Task: estimate the DFT (LDA) result for a Pb2SnCd2S5(11-20) slab in R3m, rhombohedral (t_film = 8.0 Å).
Answer: E_vac − E_VBM 5.03 eV

Q: What does DFT-PBEsol give for a GeSi5(100) slab in Imm2, orthorhombic (hydrogen-terminated film, 7.8 Å thick)?
A: The electron affinity is 3.41 eV.

Q: What does DFT-PBE give for ordered In0.5Al0.5As0.75P0.25 in Fmm2, orthorhombic?
A: The cell parameter a is 8.309 Å, the unit-cell edge length b is 8.337 Å and the c-axis lattice parameter is 11.80 Å.

Task: estimate the WC result for Ta2NbAl9 in C2/m, monoclinic.
Answer: DOS near EF (about ±0.4 eV) 0.162 states/eV per atom

Task: estimate the HSE06@PBE result for an In2AlPAs2(010) slab in Cm, monoclinic (t_film = 4.1 Å).
Answer: electron affinity 3.39 eV

Task: estimate the DFT-PBEsol result for the (001) surface of NiSbSe in P213 (6.0 Å film).
Answer: DOS near EF (about ±0.2 eV) 0.748 states/eV per atom

Experimentally, bulk ZnS (2H, P63mc) has a band gap of 3.91 eV (2 K, gap at Gamma).
Task: estimate the HSE06@PBE result for a wurtzite ZnS(11-20) slab (t_film = 5.8 Å).
Answer: theoretical electronic band gap 3.84 eV

Task: estimate the PBE+D3 result for a β-Ga2O3(100) slab (t_film = 18.2 Å).
Answer: E_vac − E_VBM 7.03 eV